Calculated properties

| Crystal | Space group | Case | Theory | Remark | Result |
|---|---|---|---|---|---|
| free-standing Hf0.5Zr0.5O2 slab (parent phase: polar orthorhombic Pca21, orientation: (010), cation layers: 6) | - | polar axis c, Hf and Zr in alternate planes, with 1 × (3 O replaced by 2 N) on each face per 27 Å² cell | HSE06 on r²SCAN+rVV10 geometries | not checked against measurements | surface energy per unit area (mean of both faces, relative to the crystal and free NH3 and H2O at 0 K) 4.57 J/m^2; E − E_ref (ref.: bulk monoclinic P21/c with isolated NH3 and H2O at 0 K) 1327.9 meV per cation; energy of the parent bulk crystal relative to the bulk monoclinic (P21/c) phase 66.5 meV per cation; total energy change from the clean film per replacement of 3 O by 2 N, with NH3 uptake and H2O release (exothermic if negative) 4.537 eV; unsigned vacuum potential jump ΔV_vac between opposite faces 1.49 eV; Δ(E_vac − E_VBM) relative to the bare film (bulk VBM, mean of the two faces) -1.08 eV |
| gas-phase dissociative electron attachment e⁻ + tBuCOOH → CH3C(CH2)(CH3)C(O)OH + H⁻ | - | parent molecule: pivalic acid | PBE0-D3(BJ)//ωB97X-D3(BJ) | not checked against measurements | thermochemical threshold at 0 K 3.60 eV |
| 4H-SiC | - | H interstitial, total spin moment of 0 μB in the +1 charge state and 1 μB in the 0 charge state | DD-r²SCAN | one charge is never the lowest (negative U); one vibration describes it poorly; from an extrapolated curve; such values missed their lab check | S (q = 0, from the q = +1 geometry) 22 |
| [Zn(H2PO4)2(H2O)3] dissolved in water | - | trigonal bipyramidal, singlet, ligand bound by 2 phosphoryl O, protonated at phosphoryl O ×4; ligand, in any protonation state: phosphate | ωB97M-V/SMD//B3LYP-D4 with no outer waters | - | Wiberg bond order from Zn to the ligand's phosphoryl O 0.16; Zn–O_w Wiberg bond index (min) 0.11; maximum Zn–OH₂ Wiberg bond index 0.13 |
| amorphous Ga-Zn oxide (Ga:Zn = 5:1) | - | Ga atom (bonded to 4 O; to 5 O without the defect; 3.94 Å from the defect) at an O vacancy (charge 0; the missing O was bonded to 2 Ga and 2 Zn; nearest metals Zn at 1.6 Å, Ga at 1.6 Å, Zn at 2.2 Å, Ga at 2.3 Å and Ga at 3.2 Å) | r2SCAN | not checked against measurements; a learned potential made the glass; with the core hole its sign may differ | initial-state gallium 1s core-electron binding energy minus its mean value in the film without defects -0.40 eV; change in the atom's initial-state Ga 1s binding energy on introducing the defect -0.02 eV |
| β-Si3N4(0001) with 6.0 OH and 6.0 NH per nm² | - | reaction Ru(tmm)(CO)3 → Ru(tmm)(CO)2* + CO (Ru(tmm)(CO)3 = tricarbonyl(trimethylenemethane)ruthenium) at a full inhibitor layer of (dimethylamino)trimethylsilane (bound by SiMe3(NMe2) + H* → SiC3H9* + C2H7N; 2.0 per nm²), 1.50 nm² cell | optB88-vdW//r²SCAN+rVV10 | not checked against measurements; a higher saddle may lie on the way; an unconfirmed saddle; the slab has a lower form | energy of the transition state with respect to the separated reactants 2.39 eV; activation barrier from the adsorbed state 2.95 eV; change in transition-state energy on inhibition, inhibited minus uninhibited, most favourable site on each surface 1.45 eV |
| the aqueous reaction HF + InCl2(SbH2)(H2O) → InFCl2(H2O) + SbH3 | - | undissociated molecules at 1 mol/L in pure water, no explicit solvent | LC-ωPBE-D3(BJ)/SMD//B3LYP-D4 | checked against only a few measurements; the continuum hydrates HF too weakly | reaction free energy at 25 °C 21.3 kJ/mol |
| amorphous In-Ga-Zn oxide (In:Ga:Zn = 1:3:2) | - | O atom (bonded to 1 In and 2 Ga; 3.34 Å from the defect) at interstitial H (charge -1; as a hydroxyl; nearest metals Zn at 2.4 Å, In at 2.7 Å, Ga at 2.7 Å, Zn at 2.7 Å and In at 2.8 Å) | r2SCAN | not checked against measurements; a learned potential made the glass; metals trap two of the electrons, and in HSE06 such forms are almost never as stable as charge +1; includes a lasting rearrangement of the glass; without the cell's charged background, about 0.2 eV higher per unit of positive charge; with the core hole its sign may differ | initial-state oxygen 1s core-electron binding energy minus its mean value in the film without defects 0.44 eV; change in the atom's initial-state O 1s binding energy on introducing the defect -0.17 eV |
| fluorinated alpha-Al2O3(0001) with 15.3 bridging F/nm², following adsorption of 1.5 HF/nm² | - | 1.37 nm² surface cell | r²SCAN+rVV10 | a rebuilt layer, which a real surface needn't reach | average Bader charge, before surface modification, on surface Al atoms that receive 1 added F 2.60 e; mean Bader charge of surface Al bonded to 1 added F, after modification 2.61 e; average length of intact back bonds to F and O before modification, for surface Al that bonds to 1 added F 1.900 Å; mean bond distance ⟨r⟩ after surface treatment for the surviving backbonds to F and O of a surface Al atom with 1 newly attached F 1.873 Å |
| AlMe3 adsorbed on amorphous HfO2 with 6.7 OH per nm² | - | coverage 0.84 × 10¹⁴ cm⁻², molecular state | r²SCAN+rVV10 | one small patch, and a learned potential made the glass; a bond of the surface opens | Bader net charge on the adsorbed molecule or its fragments 0.09 e; adsorption-induced vacuum level shift 0.55 eV |
| additional copper atom in the amorphous WN matrix | - | largest-void insertion with ionic relaxation, mean of the per-site values | RPBE on r²SCAN geometries | not checked against measurements; a learned potential made the glass | solution energy referenced to bulk Cu 1.09 eV |
| gaseous FeI(CO)3 | - | name: tricarbonyliodoiron | ωB97M-V without VV10//ωB97X-D3(BJ) | a ground state's spin is unsure | dipole moment μ 3.03 D |
| e + Ni(CO)2(THF) → Ni(CO)2⁻ + THF (dissociative attachment, gas phase) | - | thf: tetrahydrofuran | PBE0-D3(BJ)//ωB97X-D3(BJ) | not checked against measurements; the double hybrid and the other functionals disagree | thermochemical threshold at 0 K 0.06 eV |
| clean (001) face of TiSi2 in the C54 structure | - | O atom (bonded to C; O-C 1.15 Å; one of 3 alike) of intact adsorbed W(CO)6, adsorbed at an areal density of 0.64/nm² | PBEsol ΔSCF on r²SCAN+rVV10 geometries | its lab check passed, but had no case like this; the thin slab distorts; the surface is metastable, as it has a lower form; at best metastable, as a reacted form is lower; a charge-transfer final state, so the main line may lie higher | binding energy E_b of the oxygen 1s level with respect to the Fermi energy after calibration to one experimental line 532.49 eV |
| SiHF(a) → SiF(a) + H(a) on the W(110) facet | - | - | r²SCAN+rVV10//rev-vdW-DF2 | not checked against measurements | ΔE of reaction with adsorbates at infinite separation -0.53 eV |
| addition channel of the gas-phase MoO2Br2 + CH3OH reaction leading to MoO(CH3O)(OH)Br2 | - | - | ωB97X-D3(BJ) | - | Mo partial charge in the first reactant (Hirshfeld scheme) 0.83 e; length of the hydrogen–oxygen bond that reacts in the second reactant 0.96 Å; Mayer bond order of the reacting H-O bond in the second reactant 0.98 |
| bare AlN(10-10) | - | surface Al atom (bonded to 3 N, and to Ru of the adsorbate; 0.2 Å below the adsorbate-free surface's top heavy atom; one of 2 alike) beside intact adsorbed RuCp2, coverage 1.08 per nm² | r²SCAN ΔSCF on r²SCAN+rVV10 geometries | its lab check passed, but had no case like this; partly dissociated, with a bond stretched by over 18% | Al 2p3/2 core-level shift with respect to the substrate line 0.74 eV; Al 2p3/2 initial-state shift vs. the substrate line 0.81 eV; final-state contribution to the Al 2p3/2 core-level shift relative to the substrate peak -0.07 eV |
| a-InGaZnO (In:Ga:Zn = 2:1:2) | - | O atom (bonded to 2 In and 2 Zn at 1.91 to 2.24 Å), pristine, quenched model 2 | LAK on r²SCAN geometries | such values missed their lab check; a learned potential made the glass | ¹⁷O C_Q -2.45 MHz |
| low-density a-InGaZnO4 (ρ = 4.75 g/cm³) | - | O atom (bonded to 2 In and 1 Ga; 3.89 Å from the defect) at an O vacancy (charge +2; the missing O was bonded to 3 In; nearest metals In at 2.3 Å, In at 2.5 Å, In at 2.7 Å, Ga at 3.2 Å and Ga at 3.6 Å) | HSE06 on r²SCAN geometries | such values missed their lab check; a learned potential made the glass | ¹⁷O C_Q 4.91 MHz |
| Ti | P63/mmc | close-packed steps (A and B in turn) on the (0001) surface, unreconstructed, one layer high, from the vicinal (01-14) surface with terraces 5.0 Å wide, mean of two alternating steps | r²SCAN+rVV10 on rescaled PBEsol geometries | such dipoles came out smaller than the few measured ones | electric dipole moment of one repeat length of step (positive for work function change ΔΦ < 0) 0.375 D |
| amorphous In-Ga-Zn oxide (In:Ga:Zn = 2:1:1) | - | O atom (bonded to 1 In, 1 Ga and 2 Zn; 2.93 Å from the defect) at an O vacancy holding one H (charge +1; as H on metal; the missing O was bonded to 1 Ga and 2 Zn; nearest metals Ga at 1.9 Å, Zn at 2.0 Å, Zn at 2.8 Å, Zn at 3.0 Å and Zn at 3.3 Å) | HSE06 on r²SCAN geometries | such values missed their lab check; a learned potential made the glass | ¹⁷O C_Q 1.90 MHz |
| gaseous PH(CF3) | - | name: hydrido(trifluoromethyl)phosphorus | binary-encounter-Bethe (BEB) theory on Hartree-Fock orbitals with an ωB97M-V threshold | not checked against measurements | total electron-impact ionization cross section at 12 eV 0.156 Å²; total electron-impact ionization cross section at 15 eV 0.668 Å²; total electron-impact ionization cross section at 20 eV 1.69 Å²; total electron-impact ionization cross section at 30 eV 3.95 Å²; total electron-impact ionization cross section at 50 eV 6.32 Å²; total electron-impact ionization cross section at 70 eV 7.18 Å² |
| diffusion of Si in bulk bcc Mo | - | - | r2SCAN | this method missed its lab check | sum of migration energy and any defect formation energy 4.24 eV |
| step from cyclo[C(CC)CHCHCCHCH]* and O* (initial state) to cyclo[C(CC)CCHCCHCH]* and OH* (final state) on the Ru(10-11) facet | - | - | optB88-vdW//rev-vdW-DF2 | not checked against measurements | ΔE of reaction with adsorbates at infinite separation 0.72 eV |